- amorphous Si3N4 with 4.3 NH2 and 4.3 NH per nm², carrying the product of N-H* + Mo(NtBu)2(NMe2)2 → N-Mo(NtBu)2(NMe2)* + HNMe2, reaction Mo(NtBu)2(NMe2)* + H2 → MoH(NtBu)2* + HNMe2, 2.33 nm² cell: rev-vdW-DF2//r²SCAN+rVV10 (remark: not checked against measurements; its edge-sharing tetrahedra may be unusually reactive; one patch of a glass that a learned potential made; the adsorbed and transition states count from slightly different forms of the surface; the reference surface relaxed to a lower form; the slab has a lower form) activation barrier from the adsorbed state 1.42 eV
- model SiOCH: methylated a-SiO2, 2.8 Si-CH3 nm⁻², 1.4 OH nm⁻², reaction C5HF6O2* + H* → Hhfac at a full inhibitor layer of hexafluoroacetylacetone (enol) (bound by Hhfac + OH* → C5HO2F6* + H2O; 0.7 per nm²), 1.45 nm² cell: rev-vdW-DF2//r²SCAN+rVV10 (remark: r2SCAN+rVV10 missed its lab check on layers' densities and losses; from a constrained structure, not a true saddle; one patch of a glass that a learned potential made; the products lie above the transition state; the saddle may be that of another motion; the slab may have a lower form) kinetic barrier 3.53 eV
- silicon (100) surface in the 2×1 reconstruction with one fluorine atom at each end of every dimer, etch step (*Si)2(*SiF)SiF + HF(g) → (*Si)2SiF2 + *SiHF (HF breaking the Si-Si dimer bond; biaxially strained by +2%), 1.23 nm² cell: RPBE//r²SCAN+rVV10 (remark: r2SCAN+rVV10 missed its lab check on barriers) activation energy from the adsorbed state 1.40 eV, barrier height relative to the separated reactants 1.47 eV, energy barrier for the reverse reaction 2.52 eV, overall forward barrier (maximum energy rise between any two states in reaction order) 1.47 eV
- Si0.5Ge0.5(100)(2×1) with two H per dimer (one on each atom), etch step (*Ge)Si(OH)3 + H2O(g) → *GeH + Si(OH)4(g) (H2O breaking the last Si-Ge back bond; once the site has reacted with 2 H2O), at the Si that starts bonded to O at 1.63, O at 1.64, O at 1.64 and Ge at 2.39 Å, whose 2.39 Å bond breaks, 1.22 nm² cell: HSE06-D3(BJ)//r²SCAN+rVV10 with a ωB97M-V cluster correction (remark: r2SCAN+rVV10 missed its lab check on barriers; one random arrangement of the alloy) activation energy from the adsorbed state 1.19 eV, barrier height relative to the separated reactants 0.77 eV